Calculated properties

DFT (r2SCAN) predicts that the 193Ir Mössbauer spectrum of CsIrOsP$_{2}$ (I$\bar{4}$m2) has a δ$_{IS}$ (Ir, rel. to Ir metal) of -0.28 mm/s.
DFT (r2SCAN) predicts that the 193Ir Mössbauer spectrum of Ir2S3 (R-3c) has a δ$_{IS}$ (Ir, rel. to Ir metal) of -0.61 mm/s.
DFT (r2SCAN) predicts that the 193Ir Mössbauer spectrum of HfNi4Ir (F-43m) has a δ$_{IS}$ (Ir, rel. to Ir metal) of 0.38 mm/s and an Ir quadrupole splitting of 0.00 mm/s.
DFT (r2SCAN) gives the 193Ir Mössbauer spectrum of IrSi$_{2}$Sr$_{2}$ (C2/m) a δ$_{IS}$ (Ir, rel. to Ir metal) of 0.36 mm/s.
DFT (r2SCAN) gives the 193Ir Mössbauer spectrum of MgIrSb (Pnma) a δ$_{IS}$ (Ir, rel. to Ir metal) of 0.08 mm/s.
DFT (r2SCAN) gives the 193Ir Mössbauer spectrum of Mg3IrGa (Pmmn) a δ$_{IS}$ (Ir, rel. to Ir metal) of 0.55 mm/s.
DFT (r2SCAN) predicts that the 193Ir Mössbauer spectrum of Ba$_{3}$Ir$_{4}$Si$_{16}$ (I4/mmm) has a δ$_{IS}$ (Ir, rel. to Ir metal) of 0.89 mm/s.
DFT (r2SCAN) predicts that the 193Ir Mössbauer spectrum of CoSb2-type IrN$_{2}$ has a δ$_{IS}$ (Ir, rel. to Ir metal) of -0.48 mm/s.
DFT (r2SCAN) predicts that the 193Ir Mössbauer spectrum of In$_{5}$IrSc$_{6}$ (Immm) has a δ$_{IS}$ (Ir, rel. to Ir metal) of 1.59 mm/s.
DFT (r2SCAN) gives the 193Ir Mössbauer spectrum of AgIr$_{2}$Sc$_{4}$ (R$\bar{3}$m) a δ$_{IS}$ (Ir, rel. to Ir metal) of 2.38 mm/s.
r2SCAN+rVV10 gives the 193Ir Mössbauer spectrum of SrIr4Bi12 (Im-3) a δ$_{IS}$ (Ir, rel. to Ir metal) of -0.67 mm/s.
r2SCAN+rVV10 predicts that the 193Ir Mössbauer spectrum of Cl$_{6}$CoIrK (C2) has a δ$_{IS}$ (Ir, rel. to Ir metal) of -1.96 mm/s.